Calculated properties

rev-vdW-DF2 predicts that the reaction Mo((CH3)3CN)2(N(CH3)2)2* → Mo(CH3C(CH2)(CH3)N)((CH3)3CN)(N(CH3)2)2* + H* on Mo(110) precovered with 9.1 NH per nm² (slab cell with a surface area of 1.75 nm²) (remark: the layer rearranges into a higher form than its reference, and a lower one may exist; getting through the layer probably has a higher barrier) has a length of the breaking C-H bond in the transition state of 1.48 Å, a ν_imag of the transition state (magnitude, slab frozen) of 933 1/cm, a transition-state net Bader charge of the adsorbate of -1.09 e and a zero-point energy contribution to the forward activation barrier of -0.01 eV. r2SCAN+rVV10//rev-vdW-DF2 gives C₂H₂(ads) → CHC(ads) + H(ads) on the Pt(111) surface (remark: not checked against measurements) a reaction energy at infinite separation of the adsorbed species of 0.50 eV. rev-vdW-DF2 gives Al(CH3)3Br adsorbed on Al-terminated Al3Ti(110) a net Bader charge of the adsorbate of -0.85 e, a work function shift on adsorption at 1 adsorbate per 1.4 nm² of 0.44 eV and a maximum harmonic vibrational wavenumber of the adsorbate of 3043 1/cm. TASK predicts that O-site N near the a-Al₂O₃/a-InGaZnO₄ interface (6.5 Å deep in a-InGaZnO₄, measured from interface 1) (remark: one site in one model; a metastable level in HSE06; the glass itself may hold the carrier; the same calculation in HSE06 missed its lab check) has an E(0/-1) − EV, with EV of amorphous InGaZnO₄ of 0.55 eV. r2SCAN+rVV10 gives the reaction N-H* + Ge2H6 → N-GeH3* + GeH4 on amorphous Si3N4 with 4.3 NH2 and 4.3 NH per nm² (1.16 nm² cell) (remark: this method missed its lab check on barriers; its edge-sharing tetrahedra may be unusually reactive; one patch of a glass that a learned potential made; the slab has a lower form) an activation barrier from the adsorbed state of 1.52 eV and a transition-state energy relative to the separated reactants of 1.02 eV. r2SCAN predicts that La-substituted Hf site in an a-HfO₂ stack with W(110) electrodes on both sides and 6.2 more O per square nanometre (2.7 Å from the electrode's outer plane at interface 1, at a site bonded to 7 O, 8.8×10¹³ per cm²) (remark: one site in one model; includes a wider rearrangement of the stack; not checked against measurements) has an energy of formation with respect to double hexagonal close-packed lanthanum and hexagonal close-packed hafnium, with the Fermi level set by the electrode of -0.17 eV. LAK gives the C_O substitution in the TaN(001)/amorphous SiO₂/TaN(001) sandwich containing 4.0 extra O per nm² (2.3 Å from the terminating plane of the electrode at interface 1, local bonding 1 Si + 1 Ta, density per area 8.0×10¹³ cm⁻²) (remark: one site in one model) an electrons donated by the defect to the electrode (Bader) of -0.24 and a Bader charge of the C atom of -1.76 e. LDA gives polar orthorhombic (Pca21) HfO2 with La on 3.12% of the cation sites and Ta on 3.12% of the cation sites (stress-free, one quasi-random Hf30LaTaO64 cell, uniform polarization reversal with the polar and spacer layers swapping roles) (remark: not checked against measurements) an E_reversed − E_initial (dopants fixed in place) of -0.1 meV per formula unit and a Ps along c (ΔP/2) of 55.9 μC cm⁻².